{"compound": "zincblende indium arsenide", "space_group": "#216", "system": "+3.6% [001]/[110] shear strain", "method": "GFN1-xTB (tight binding)", "energy relative to the unstrained cell [meV/atom]": 2.112, "shear stress [GPa]": 0.674}
{"compound": "orthorhombic MnFe₂Pt₄Ni₅", "space_group": "#47", "system": "uniaxially strained by -2% along [100]", "method": "SevenNet-l3i5 (machine-learned potential)", "energy relative to the unstrained cell [meV/atom]": 2.141, "uniaxial stress, positive in tension [GPa]": -2.556}